Computed values

Compound & Symmetry & Case & Functional & Remark & ²⁹Si isotropic hyperfine coupling constant [MHz] & Silicon-29 dipolar hyperfine coupling constant (A∥ − A_iso)/2 [MHz] \\
\hline
4H-SiC & P63mc & Mg on Si's site next to P on C's site, 4H polytype, charge 0, spin 1/2, on the quasi-cubic site of C and the quasi-cubic site of Si, about Cs symmetry, nucleus: Si with 4 C at 1.85 to 1.89 Å, 1.85 Å from the atom with the most spin, mean of 2 alike & r2SCAN on HSE06 geometries & the isotropic part lacks core polarization & 26.6 & -0.43 \\